transition-state theory on ωB97M-V//r²SCAN+rVV10 run on AlN(0001) with θ(NH2) = 0.75 and θ(NH3) = 0.25 per top-layer Al atom, reaction N-H* + MoO2Cl2 → N-MoOCl2(OH)*, 1.00 nm² cell, gas at 10 Pa (remark: r2SCAN+rVV10 missed its lab check on sticking probabilities; a higher saddle may lie on the way; includes a surface proton's move; other bonds change too; the polar slab has an unscreened field; the product can fall back, so it assumes a further step that takes 1 s; with estimated vibrations) finished: log10 of the net rate per site in s⁻¹, ignoring competing reactions (150 °C) = -2.0, log10 of the net rate per site in s⁻¹, ignoring competing reactions (250 °C) = -4.5, log10 of the net rate per site in s⁻¹, ignoring competing reactions (350 °C) = -6.2, log10 of the net rate per site in s⁻¹, ignoring competing reactions (450 °C) = -7.4
scalar-relativistic MP2 run on Mg–Y pair (neutral atoms, isolated), lowest electronic state found, head-on collision, by centre-of-mass energy (remark: not checked against measurements; less sure, as one determinant describes the pair poorly) finished: distance of closest approach (at 1 eV) = 2.636 Å, distance of closest approach (at 3 eV) = 2.140 Å, distance of closest approach (at 10 eV) = 1.680 Å
r2SCAN run on HZO in No. 7, O-site F, polar orthorhombic phase, Hf and Zr in alternate (001) planes, charge -1, on the O site with 2 Zr at 2.03 to 2.16 Å and 1 Hf at 2.13 Å (remark: such values missed their lab check, which had only other elements) finished: initial-state Hf 4f binding-energy shift from the perfect crystal (one atom 5.2 Å from the defect's centre) = -0.36 eV, initial-state Zr 3d binding-energy shift from the perfect crystal (one atom 5.3 Å from the defect's centre) = -0.40 eV
HSE06+rVV10 on r²SCAN+rVV10 geometries run on single Cr adatom on a free-standing pristine 1T-ZrS2 monolayer (remark: not checked against measurements; may not be converged; assumes that the spin changes freely) finished: barrier to pass through the sheet from where it lands = 3.36 eV
RPBE run on Σ73 (11 -3 4)[11-2] symmetric tilt grain boundary in bcc W (remark: the same calculation in r2SCAN missed its lab check) finished: grain boundary energy = 2.447 J/m²
harmonic transition-state theory on RPBE//rev-vdW-DF2 run on CH3C(a) → CH2C(a) + H(a) on the Co(0001) facet finished: log10 of the forward rate constant in s⁻¹ (200 °C) = 3.9, log10 of the forward rate constant in s⁻¹ (300 °C) = 5.3, log10 of the forward rate constant in s⁻¹ (400 °C) = 6.3, log10 of the backward rate constant in s⁻¹ (300 °C, per site at unit coverages) = 8.1
r2SCAN run on amorphous In-Ga-Zn-O (In:Ga:Zn = 5:1:6), O atom (bonded to 4 Zn; 3.90 Å from the defect) at an O vacancy (charge 0; the missing O was bonded to 1 In, 1 Ga and 2 Zn; nearest metals Ga at 1.5 Å, In at 2.0 Å, Zn at 2.1 Å, Zn at 2.8 Å and Zn at 2.9 Å) (remark: such values missed their lab check; a learned potential made the glass) finished: quadrupole coupling C_Q of ¹⁷O = 2.08 MHz, field-gradient asymmetry η = 0.38
PBEsol at r²SCAN's lattice run on silicon, complex of an interstitial C atom and B at a substitutional site, charge +1, C3v symmetry, local vibrational mode: the highest of 2, mainly a stretch of C-B (remark: the structure may be metastable in r2SCAN) finished: harmonic wavenumber (64-site cell, one k-point) = 1365 cm-1
HISS run on monoclinic HfO2 in P21/c, F on O's site next to a vacancy of O, on the O site with 4 Hf neighbours at a mean 2.20 Å and the O site with 3 Hf neighbours at a mean 2.08 Å, net spin 0 μB at charge -1 and 1 μB at charge -2 (remark: a lower electronic state was found; such values missed their lab check) finished: relaxation energy (charge -1, from the geometry of charge -2) = 0.89 eV, Huang Rhys factor (charge -1, from the geometry of charge -2) = 26, effective phonon energy (charge -1, along the -1/-2 configuration coordinate) = 27 meV, effective phonon energy (charge -2, along the -1/-2 configuration coordinate) = 26 meV
LDA run on monoclinic ZrO2, space group P21/c, with Ge substituted on 18.8% of the cation sublattice, stress-free, one quasi-random Zr26Ge6O64 cell (remark: not checked against measurements; the monoclinic phase is strongly distorted) finished: shortest edge of the pseudocubic cell = 5.032 Å, middle edge of the pseudocubic cell = 5.037 Å, longest edge of the pseudocubic cell = 5.306 Å
ωB97M-V//ωB97X-D3(BJ) run on reactant complex of the gas-phase reaction HF + Si(OH)3(Si(OH)3) → SiH(OH)3 + SiF(OH)3, singlet; second reactant: a molecular model of an oxygen vacancy, which is an Si-Si bond; surface modeled: silica (remark: not checked against measurements) finished: enthalpy at 298 K relative to the separated reactants = -47.0 kJ/mol
r2SCAN run on polar orthorhombic (Pca21) ZrO2 with Sc on 3.12% of the cation sites and F on 1.56% of the anion sites, stress-free, one quasi-random Zr31ScO63F cell, single domain, axis 1 the long one and 3 along the polarization as counted from fluorite (remark: not checked against measurements) finished: elastic constant C44 = 85 GPa, elastic constant C55 = 83 GPa, elastic constant C66 = 119 GPa
ωB97M-V/SMD//B3LYP-D4 with no outer waters run on aqueous [CoF5(OH)]³⁻, octahedral, quintet (remark: a species may have a lower form) finished: intrinsic atomic orbital charge on Co = 1.91 e, mean intrinsic atomic orbital charge per F ligand = -0.84 e, intrinsic atomic orbital charge on the hydroxide ligand = -0.71 e, intrinsic atomic orbital charge on the most positive H = 0.368 e, spin population on Co = 3.31
r²SCAN+rVV10//rev-vdW-DF2 run on SiHCl2 coadsorbed with a pre-existing Cp adlayer (1.9 per nm²) on Ni/Si-terminated NiSi(111), 1.54 nm² cell (remark: the same calculation in rev-vdW-DF2 missed its lab check on clean surfaces; the clean surface's cell may differ in width) finished: change in adsorption energy from the clean surface (positive if weaker) = -0.17 eV
B2GP-PLYP-D3(BJ)//ωB97X-D3(BJ) run on gaseous Mo(NtBu)Br⁻, triplet, anion of: bromo(tert-butylimido)molybdenum (remark: the singlet is spin-contaminated, so the true gap is probably about twice this; spin-contaminated) finished: electronic energy of the singlet relative to the triplet = 0.26 eV
harmonic transition-state theory on r²SCAN+rVV10//rev-vdW-DF2 run on CH3CH2CH3(a) → CH3CH2CH2(a) + H(a) on the Ru(0001) facet (remark: the same calculation in rev-vdW-DF2 missed its lab check on barriers) finished: log10 of the forward rate constant in s⁻¹ (200 °C) = 7.2, log10 of the forward rate constant in s⁻¹ (300 °C) = 8.1, log10 of the forward rate constant in s⁻¹ (400 °C) = 8.7, log10 of the backward rate constant in s⁻¹ (300 °C, per site at unit coverages) = 4.6, log10 of the reaction probability per collision from the gas (300 °C) = -2.5
transition-state theory on r²SCAN+rVV10 (no better than guessing on published processes) run on bare Ru(0001) versus amorphous HfO2 with 6.7 OH per nm², initial uptake of HfCl4 after the inhibitor N,N-dimethylaniline (100 Pa; a full layer wherever it stays), precursor at 10 Pa (remark: this method missed its lab check on sticking probabilities; first steps on ideal surfaces, not a film's selectivity; one patch of a glass that a learned potential made; the limits are for a further step that takes 1 s or no time; this approach missed its lab check on selectivity; uptake on HfO2 may be too high; uptake on Ru(0001) is rough) finished: lower limit of log10 of the uptake rate on Ru(0001) over that on HfO2 (150 °C) = -17.2, lower limit of log10 of the uptake rate on Ru(0001) over that on HfO2 (250 °C) = -17.2, lower limit of log10 of the uptake rate on Ru(0001) over that on HfO2 (350 °C) = -17.1, upper limit of log10 of the uptake rate on Ru(0001) over that on HfO2 (150 °C) = -15.8, upper limit of log10 of the uptake rate on Ru(0001) over that on HfO2 (250 °C) = -13.5, upper limit of log10 of the uptake rate on Ru(0001) over that on HfO2 (350 °C) = -11.9
harmonic transition-state theory on r²SCAN+rVV10//rev-vdW-DF2 run on reaction Ir(EtCp)(cod)* → Ir(EtCp)* + cod* on Si-terminated IrSi(011) (axes b < a < c), cod: 1,5-cyclooctadiene (remark: the same calculation in rev-vdW-DF2 missed its lab check on barriers; the path may rise further; the barrier may be far too high, as the path may not begin at the reactant's lowest pose; only an estimate, as no saddle converged) finished: log10 of the forward rate constant in s⁻¹ (200 °C) = 5.6, log10 of the forward rate constant in s⁻¹ (300 °C) = 6.7, log10 of the forward rate constant in s⁻¹ (400 °C) = 7.5, log10 of the backward rate constant in s⁻¹ (300 °C, per site at unit coverages) = -16.4, log10 of the reaction probability per collision from the gas (300 °C) = 0.0
r²SCAN+rVV10//rev-vdW-DF2 run on the reaction Ti(CH3CH(CH3)O)4* → Ti(CH3CH(CH3)O)3* + CH3CH(CH3)O* on Al-terminated Al3Ti(110) (remark: the same calculation in rev-vdW-DF2 missed its lab check) finished: activation barrier from the adsorbed reactant = 0.86 eV, energy of the transition state relative to the gas-phase reactant = -2.62 eV
PBE0-D3(BJ)/SMD//B3LYP-D4 run on the aqueous cleavage of the Si-O bond of Si(OH)3-OSiH3 (a cluster model of SiO2) by water (helped by H2PO4⁻), 3 further explicit waters, etchant at 1 mol/L, associative path (remark: this method missed its lab check; the change with temperature is unreliable) finished: log10 of the Eyring rate per bond in s⁻¹ (80 °C, 1 mol/L of etchant) = 3.3, log10 of the Eyring rate per bond in s⁻¹ (160 °C, 1 mol/L of etchant) = 3.4
PBEsol on rescaled r²SCAN geometries run on iridium in No. 225, Cu_Ir + C_i defect complex, 108-site supercell, 2.04 Å apart, sharing 4 host neighbours, C beside 5 Ir (remark: not checked against measurements) finished: binding energy (positive if they attract) = 0.389 eV
HSE06-D3(BJ)//r²SCAN+rVV10 run on H-covered GaN(0001), with one Mg atom in the nearest like top site that isn't bonded to the site, reaction H* + H* → H2(g) (recombinative desorption) at two neighbouring top atoms (Ga-H and Ga-H), H on three top atoms in four, 1.05 nm² cell (remark: r2SCAN+rVV10 missed its lab check on barriers; a higher saddle may lie on the way; other bonds change too; the saddle covers only a later part of the step; the surface rearranged as it relaxed) finished: activation barrier = 0.98 eV, reverse barrier (from the adsorbed products) = 0.92 eV
r²SCAN+SOC run on MgAg2Cd in No. 225, r2SCAN structure finished: product ρλ of resistivity and mean free path (constant mean free path) = 9.40 ×10⁻¹⁶ Ω m²
ωB97M-V/SMD//B3LYP-D4 run on the aqueous cleavage of the Hf-O bond of Hf(OH)3-OZr(OH)3 (a cluster model of doped or mixed HfO2) by HCl, 3 further explicit waters, etchant at 1 mol/L, its parts already together, a path on which the metal first binds the new group (remark: this method missed its lab check; the change with temperature is unreliable; the metal has fewer neighbors than in many solids, so may react far more easily than its film; the metal may hold too few waters; ωB97M-V's barriers on metals are below measured ones; forms with a further bridge, which can be much lower, were left out) finished: Gibbs energy barrier at 80 °C (largest rise from the reactants or any minimum reached first) = 83.4 kJ/mol, log10 of the Eyring rate per bond in s⁻¹ (80 °C, 1 mol/L of preassociated etchant) = 0.5